{"compound": "amorphous phase of InGaZnO4 (3 K/ps quench)", "system": "Zn atom (bonded to 4 O; 2.63 Å from the defect) at interstitial H (charge -1; as H on metal; nearest metals Ga at 1.6 Å, In at 2.1 Å, Zn at 2.6 Å, Zn at 3.2 Å and Zn at 3.3 Å)", "method": "HSE06 on r2SCAN geometries", "remark": "such values missed their lab check; a learned potential made the glass; usually not the lowest form at this charge; includes a lasting rearrangement of the glass", "quadrupole coupling C_Q of ⁶⁷Zn [MHz]": -23.7}